Compound; Case; Method; Remark; Infrared intensity I⊥ (per cell, field perpendicular to the surface plane) [km/mol]
Q³ α-cristobalite SiO2(101) surface (4.9 SiOH nm⁻²); "band of the skeletal bend at N bonded to two C and Sn (mixed with the Sn-N stretch of N bonded to two C and Sn; skeletal bend at Sn bonded to three N and O; one mode per cell) at the reacting site after the step O-SiMe3* + Sn(NMe2)4 → O-Sn(NMe2)3* + SiMe3(NMe2) (earlier: SiMe3(NMe2) binds at O-H and loses NMe2 as HNMe2), slab model with a cell area of 1.6 nm²"; rev-vdW-DF2; "not checked against measurements; the product may have lower forms"; 0.1